Computed values

Crystal	Functional	Remark	Result
Al(CH3)Cl2* → AlCl2* + CH3* on Mo(110)	harmonic transition-state theory on optB88-vdW//rev-vdW-DF2	the same calculation in rev-vdW-DF2 missed its lab check on barriers; no saddle, as the path falls straight to the products; a reactant or product has no intact minimum; further bonds break past the saddle	log10 of the backward rate constant in site⁻¹ s⁻¹ at 300 °C and unit coverages 8.1
HBr* → Br* + H* on N/Ti-terminated TiN(100)	optB88-vdW//rev-vdW-DF2	the same calculation in rev-vdW-DF2 missed its lab check; no saddle was found on the path; a reactant or product has no intact minimum	apparent barrier along the proposed path, referenced to the gas-phase reactant -0.35 eV